compound & symmetry & system & functional & surface formation energy [J m-2] \\
\hline
Pt$_9$Cu$_3$B$_5$ & P$\bar{6}$2m & (11$\bar{2}$1) face & DFT (r2SCAN) & 1.61 \\